InGaZnO4 (amorphous, low density, 5.24 g/cm³), O atom (bonded to 1 In, 1 Ga and 1 Zn; 3.59 Å from the defect) at interstitial H (charge -1; as a hydroxyl; nearest metals Ga at 2.5 Å, In at 2.6 Å, Zn at 2.8 Å, In at 3.0 Å and In at 3.1 Å) by LAK on r2SCAN geometries (remark: such values missed their lab check; a learned potential made the glass; metals trap two of the electrons, and in HSE06 such forms are almost never as stable as charge +1) => ¹⁷O C_Q 4.51 MHz